Simulation summary

DFT-HSE06 run on Ag2HgSiSe3Te (Cm, no. 8), -1.5% isotropic strain within the (010) plane finished: theoretical direct gap E_g,dir = 0.940 eV, E(ε) − E(0) = 3.065 meV/atom, avg. in-plane stress (+ = tension) = -1.163 GPa